DFT-HSE06 run on Ti4PbSiN2 (P-6m2) (remark: without LO-TO splitting) finished: top optical phonon = 573 cm-1